Computed values

Compound; Functional; Remark; Ec − EF at the interface [eV]; EF − Ev at the interface [eV]; experiment
Fm-3m Co(111) on P63/mmc SrIn2P2(0001); r²SCAN+rVV10 with HSE06 band edges; this method failed a lab check: a barrier's change between two metals on one substrate; 1.12; -0.116; -
GeS monolayer/Pd(111) interface; r²SCAN+rVV10 with HSE06 band edges; this method failed a lab check: a barrier's change between two contacts, against spectra; 1.03; 1.36; -
P-31m Ta2N(10-10) on Pna21 LiB3O5(100); r²SCAN+rVV10 with HSE06 band edges; this method failed a lab check: a barrier's change between two metals on one substrate; 2.87; 5.55; -
HfSi2 on top of Si(111); r²SCAN with HSE06 band edges; -; 0.472; 0.647; HfSi2 on Si: Schottky barrier for electrons = 0.55 eV (n-type)
SiB3(100) covered by Cr3C2(001); r²SCAN+rVV10 with HSE06 band edges; this method failed a lab check: a barrier's change between two metals on one substrate; 1.12; 1.07; -
Fd-3m MgCu2(111) on P-421m BaSe3(100); r²SCAN+rVV10 with HSE06 band edges; this method failed a lab check: a barrier's change between two metals on one substrate; 1.01; 0.848; -
Im-3m K(110) on I-42m NiSi3P4(102); r²SCAN+rVV10 with HSE06 band edges; this method failed a lab check: a barrier's change between two metals on one substrate; 0.581; 0.331; -
Ba3P2O8(01-15) covered by TaAs2(10-1); r²SCAN+rVV10 with HSE06 band edges; this method failed a lab check: a barrier's change between two metals on one substrate; 3.96; 3.10; -
monolayer GaSe on Ir(111); r²SCAN+rVV10 with HSE06 band edges; this method failed a lab check: a barrier's change between two contacts, against spectra; 0.985; 2.00; -
YNiSb(100) covered by Pt(100); r²SCAN+rVV10 with HSE06 band edges; this method failed a lab check: a barrier's change between two metals on one substrate; 0.237; 0.164; -
NaLuS2(10-14) covered by Nb(110); r²SCAN+rVV10 with HSE06 band edges; this method failed a lab check: a barrier's change between two metals on one substrate; 0.424; 2.82; -
ferroelectric orthorhombic ZrO2(110) covered by NbSe2(0001); r²SCAN+rVV10 with HSE06 band edges; this method failed a lab check: a barrier's change between two metals on one substrate; 4.05; 1.46; -
trigonal La2O3(0001) covered by Ta(100); r²SCAN+rVV10 with HSE06 band edges; this method failed a lab check: a barrier's change between two metals on one substrate; 1.05; 4.22; -
P6/mmm SrPd5(10-10) on P21/c La2Si2O7(001); r²SCAN+rVV10 with HSE06 band edges; this method failed a lab check: a barrier's change between two metals on one substrate; 2.43; 4.52; -
Zn2SnO4(100) [spinel (110)] covered by Ni2In3(01-11); r²SCAN+rVV10 with HSE06 band edges; this method failed a lab check: a barrier's change between two metals on one substrate; -0.0604; 2.88; -
Pmmn Cu3Sn(100) on R-3c InBO3(10-11); r²SCAN+rVV10 with HSE06 band edges; this method failed a lab check: a barrier's change between two metals on one substrate; 1.40; 3.36; -